DFT results

When an O atom (in O3; bonded to O, and to Si of the surface) of reacted O3 (turned into CH3O3 (with CH3 from the slab, on Si)) on (101) face of alpha-cristobalite (SiO2) bearing 4.9 silicon-bonded CH3 groups per square nanometer (areal coverage of 0.61 per square nanometer) is calculated with r2SCAN ΔSCF on r2SCAN+rVV10 geometries (remark: its lab check passed, but had no case like this; other products may be lower; less sure, as electrons probably drifted into a level that the hole pulls down), the BE(O 1s) relative to E_vac of the surface prior to adsorption (single-line experimental calibration) is 537.88 eV, the oxygen 1s core-electron binding energy shift (ΔCEBE) from the same level in the substrate is 1.06 eV and the O 1s final-state shift vs. the substrate line is -0.56 eV.

When a surface O atom (bonded to Al, and to Si of the adsorbate; 2.1 Å above the adsorbate-free surface's top heavy atom) beside reacted SiI4 (split into I3Si (on Al and O) and I (on Al)) on bare α-Al2O3(0001) (coverage 0.73 per nm²) is calculated with r2SCAN ΔSCF on r2SCAN+rVV10 geometries (remark: its lab check passed, but had no case like this; other products may be lower), the BE(O 1s) relative to E_vac of the surface prior to adsorption (single-line experimental calibration) is 536.42 eV, the oxygen 1s core-electron binding energy shift (ΔCEBE) from the same level in the substrate is 1.08 eV, the initial-state part of BE(O 1s) − BE(substrate O 1s) is 1.09 eV and the O 1s final-state shift vs. the substrate line is -0.01 eV.

We ran r2SCAN ΔSCF on r2SCAN+rVV10 geometries on a surface O atom (bonded to 3 Hf, and to Ti of the adsorbate; 1.2 Å below the adsorbate-free surface's top heavy atom) beside the adsorbed product of the step O-H* + TiCl4 → O-TiCl3* + HCl on hydroxylated monoclinic HfO2 (-111) facet with 2.3 terminal OH and 2.3 μ-OH groups per nm² (areal coverage of 0.76 per square nanometer) (remark: its lab check passed, but had no case like this; the product may have lower forms) and found that its BE(O 1s) relative to E_vac of the surface prior to adsorption (single-line experimental calibration) is 535.31 eV, its oxygen 1s core-electron binding energy shift (ΔCEBE) from the same level in the substrate is 0.11 eV, its initial-state part of BE(O 1s) − BE(substrate O 1s) is 0.22 eV and its O 1s final-state shift vs. the substrate line is -0.11 eV.